Calculated properties

Calculations on F on O's site next to N on O's site in θ-Al2O3 in C2/m (charge -1, spin 1/2, on the O site with 3 Al at a mean 1.83 Å and the O site with 4 Al at a mean 1.93 Å, about C1 symmetry, nucleus: O with 3 Al at 1.77 to 1.79 Å, 1.77 Å from the atom with the most spin) with r2SCAN on HSE06 geometries (remark: this charge is never the stable one) yield an electric quadrupole interaction constant eQV_zz/h of O-17 of 2.74 MHz and a net unpaired spin inside the atomic Voronoi polyhedron of 0.086 electrons.

With HSE06, we obtain for Nb on Hf's site next to a vacancy of O in monoclinic HfO2 in P21/c (charge -2, spin 1/2, on the O site with 4 Hf at a mean 2.20 Å, about C1 symmetry, nucleus: O with 2 Hf at 2.01 to 2.02 Å and 1 Nb at 2.08 Å, 2.08 Å from the atom with the most spin) (remark: the sign means little, as η is near 1) an electric quadrupole interaction constant eQV_zz/h of O-17 of -1.02 MHz and an asymmetry of the EFG tensor of 0.96.

Calculations on Ni on Zr's site in monoclinic ZrO2 in P21/c (charge +1, spin 1/2, about C1 symmetry, nucleus: O with 1 Ni at 1.85 Å and 2 Zr at 2.10 to 2.17 Å, 2.56 Å from the atom with the most spin) with r2SCAN on HSE06 geometries (remark: a lower, rearranged state exists) yield an electric quadrupole interaction constant eQV_zz/h of O-17 of -7.41 MHz and a net unpaired spin inside the atomic Voronoi polyhedron of 0.045 electrons.